Simulation summary

- AuPd2Zn (I4/mmm, #139): r2SCAN meta-GGA density 12.95 g/cm³, mean distance to the nearest neighbour 2.731 Å, lattice constant a 4.128 Å, lattice constant c 7.151 Å, mean distance from the Pd site to its 12 nearest neighbours 2.794 Å
- K6S2Se (I4/mmm): DFT (PBEsol) (remark: doubtful) density 2.034 g/cm³